Calculations on hafnium titanium carbide (HfTiC) (space group R3m) with DFT-LDA yield a density of electronic states g(E) within roughly 0.2 eV on either side of the Fermi level of 0.545 states/eV per atom and an average band velocity magnitude at E_F of 3.371 10⁵ m/s.

With revPBE+D3(BJ), we obtain for ordered Al₀.₅Ga₀.₅Sb (space group P-4m2) an atomic volume of 28.5 Å³ per atom.